Simulation summary

AuY [No. 63] by hybrid DFT (HSE06) → formation energy -0.92 eV/atom
Ag2TiF6 [P-31m] by rMS-RPBEl → formation energy -2.19 eV/atom
Pd6In2B [No. 225] by DFT (LDA) (remark: doubtful: it includes the strain energy of another functional's geometry) → formation energy -0.53 eV/atom
PdB [No. 141] by DFT (PBEsol) → formation energy -0.04 eV/atom
HfTiVN4 [Cmc21] by PET-OMat-S (machine-learned potential) → formation energy -1.37 eV/atom
Bi3Ca7O2 [No. 139] by hybrid DFT (HSE06) → formation energy -1.60 eV/atom
Al2LaSi2 [No. 164] by BEEF-vdW → formation energy -0.40 eV/atom
VMo2C2 [R-3m] by optB88-vdW (remark: doubtful: it includes the strain energy of another functional's geometry) → formation energy -0.29 eV/atom